Crystal  Space group  Case  Method  Remark  Hf-177 isotropic HFCC [MHz]  ¹⁷⁷Hf dipolar HFC A$_{dip}$ (A∥ = A$_{iso}$ + 2A_dip) [MHz]
HfO$_{2}$ (hafnium oxide)  Pca2$_{1}$  W atom occupying a Hf lattice site, charge -3, spin 1/2, about C1 symmetry, nucleus: Hf with 7 O at 2.03 to 2.28 Å, 3.04 Å from the atom with the most spin  PBEsol on HSE06 geometries  hardly checked against measurements for such a metal; the electron may be partly the host's own; the isotropic part lacks core polarization  -7.28  1.05